Calculated properties

[RPBE ΔSCF on r2SCAN+rVV10 geometries] Ru(0001) with 1 ML of H in fcc sites, C atom (bonded to H and 2 C, and to 2 Ru of the surface) of intact adsorbed 3-hexyne, adsorption density 0.99 nm⁻² (remark: not checked against measurements; at best metastable, as a reacted form is lower; a bond of the surface opens): core-level C 1s binding-energy shift (relative to C bonded to 2 C in gaseous hexyne, after adding the adsorbate-free surface's work function) = -0.70 eV
[DFT-r2SCAN] amorphous gallium zinc oxide with an atomic Ga:Zn ratio of 5:1, Ga atom (bonded to 4 O; 2.34 Å from the defect) at interstitial H (charge +1; as a hydroxyl; nearest metals Ga at 2.3 Å, Ga at 2.4 Å, Zn at 2.4 Å, Ga at 2.7 Å and Ga at 2.8 Å) (remark: not checked against measurements; a learned potential made the glass; without the cell's charged background, about 0.2 eV higher per unit of positive charge; with the core hole its sign may differ): initial-state ΔBE(Ga 1s) vs. the Ga mean in the defect-free film = -0.40 eV, Ga 1s binding energy shift in the initial-state approximation, relative to the same atom without the defect = 0.21 eV
[DFT-r2SCAN] beta-gallia, native O interstitial paired with S replacing O (Oᵢ–S_O), charge state 0, at the O site coordinated by 3 Ga at 1.84–1.94 Å (remark: such values missed their lab check): O 1s EB(defective) − EB(pristine) in the initial-state picture for an atom 0.8 Å from the defect centre = 0.28 eV, initial-state O 1s core-level binding-energy shift relative to the perfect crystal, averaged over 2 atoms 2.6 Å from the defect center = -0.25 eV, initial-state O 1s core-level binding-energy shift relative to the perfect crystal, averaged over 2 atoms 2.7 Å from the defect center = -0.52 eV, O 1s EB(defective) − EB(pristine) in the initial-state picture for an atom 3.0 Å from the defect centre = 0.09 eV, O 1s EB(defective) − EB(pristine) in the initial-state picture for an atom 3.2 Å from the defect centre = -0.44 eV, initial-state O 1s core-level binding-energy shift relative to the perfect crystal, averaged over 2 atoms 3.6 Å from the defect center = 0.17 eV
[PBE0-D3(BJ)] gaseous Ru(PF3)4: E(S = 1) − E(S = 0) = 36.2 kJ mol⁻¹
[r2SCAN ΔSCF] amorphous InGaZnO4 (cooled at 270 K/ps), O atom (of a hydroxyl; neighbours Ga at 1.91 Å (which has 4 O), In at 2.24 Å (5 O), Zn at 2.33 Å (5 O); H at 0.973 Å; 0.97 Å from the defect) at interstitial H (charge -1; as a hydroxyl; nearest metals Ga at 2.5 Å, Zn at 2.6 Å, Ga at 2.6 Å, In at 2.8 Å and Ga at 3.0 Å) (remark: a learned potential made the glass; metals trap two of the electrons, and in HSE06 such forms are almost never as stable as charge +1; includes a lasting rearrangement of the glass; without the cell's charged background, about 0.2 eV higher per unit of positive charge): O 1s XPS binding energy shift vs. the mean over O atoms in the defect-free film = 1.96 eV
[ωB97X-D3(BJ)] the product complex of the gas-phase ligand exchange GeCl4 + Al(CH3)3 → GeCl3CH3 + Al(CH3)2Cl, singlet: Al–Cl distance (bond formed in the reaction) = 2.15 Å, Mayer bond order of the new Al–Cl bond made by the reaction = 1.01
[DFT-HSE06] polar orthorhombic hafnium dioxide (No. 29), Zr replacing Hf (Zr_Hf) (remark: less sure for a partly filled d or f shell; the carriers may be the host's own; a charge may not be stable; the host's gap may be too narrow): (0/4−) CTL above the VBM = 5.59 eV, (0/4−) CTL below the CBM = 0.48 eV
[r2SCAN+rVV10] a-SiO₂ with 4.1 Si-CH₃ groups/nm², etch step (*O)3Si(CH3) + HF(g) + NH3(g) → (*O)2SiF(CH3) + *OH + NH3(g) (HF breaking the Si-O back bond, with NH3 as the proton's relay), Si site with initial Si-O bond lengths of 1.62, 1.64 and 1.67 Å and Si-C of 1.85 Å, cleavage of the 1.62 Å bond, 1.45 nm² surface cell (remark: one patch of a glass that a learned potential made; one site of one small amorphous model): energy of the highest occupied state of the initial slab, referenced to vacuum = -7.25 eV, slab conduction band minimum (CBM) including surface states, relative to vacuum, before reaction = -1.11 eV
[rev-vdW-DF2] one Ti atom on free-standing pristine monolayer 1H-TaS2, where it lands, in a periodic sheet of 48 atoms: adatom-side work function = 5.29 eV
[rev-vdW-DF2] cyclo[CH2CHCHCHCHCH] adsorbed on Rh(111) precovered with 7.9 CO per nm², supercell area of 1.01 nm² (remark: this method missed its lab check on clean surfaces): E_form using CH₄ gas and H₂ gas as references = 4.83 eV, ΔE_ads relative to the clean surface (positive = weaker adsorption) = 0.78 eV
[LAK on r2SCAN geometries] amorphous indium gallium oxide with an atomic In:Ga ratio of 1:2, Ga atom (bonded to 4 O; 2.77 Å from the defect) at interstitial H (charge -1; as H on metal; nearest metals Ga at 1.5 Å, Ga at 2.1 Å, In at 2.8 Å, Ga at 2.8 Å and In at 2.9 Å) (remark: such values missed their lab check; a learned potential made the glass; usually not the lowest form at this charge): C_Q (e²qQ/h) of ⁷¹Ga = -20.7 MHz
[DFT-HSE06] beta-Si3N4 (P63/m), Ge on Si's site next to interstitial H, charge 0, spin 1/2, about Cs symmetry, nucleus: Si with 4 N at 1.71 to 1.77 Å, 2.77 Å from the atom with the most spin, mean of 2 alike (remark: this charge is never the stable one): N↑ − N↓ in the atom's Voronoi cell = 0.002 electrons, integrated d spin density inside the atomic PAW sphere = 0.001 electrons
[CCSD(T)//ωB97X-D3(BJ)] ionizing electron collision that splits a free XeF molecule to give F + Xe⁺ + 2e (remark: not checked against measurements): 0 K thermochemical limit for the reaction = 12.07 eV
[DFT-r2SCAN] amorphous In-Ga oxide (In:Ga = 1:1), O atom (bonded to 1 In and 2 Ga; 3.04 Å from the defect) at an O vacancy (charge 0; the missing O was bonded to 1 In and 2 Ga; nearest metals Ga at 1.6 Å, In at 1.6 Å, Ga at 2.7 Å, Ga at 3.0 Å and In at 3.2 Å) (remark: such values missed their lab check; a learned potential made the glass; the sign means little, as η is near 1): ¹⁷O quadrupole coupling constant (C_Q) = 3.49 MHz, EFG asymmetry parameter η = 0.94
[DFT-r2SCAN] layered hexagonal phase of AlN with a scandium cation fraction of 41.7%, constrained to stay flat, in-plane lattice fixed to that of wurtzite (0001) at -1% biaxial strain, one Al₂₈Sc₂₀N₄₈ special quasirandom structure (remark: not checked against measurements): a = 3.274 Å, c-axis lattice parameter = 4.555 Å
[DFT-r2SCAN] Th at the Σ3 (112)[1-10] symmetric tilt grain boundary in fcc Ir, substituting for Ir 0.5 Å from the boundary plane, one solute atom per 0.72 nm² (remark: this method missed its lab check): impurity segregation energy with respect to the substitutional position in bulk Ir (negative = attractive) = -1.36 eV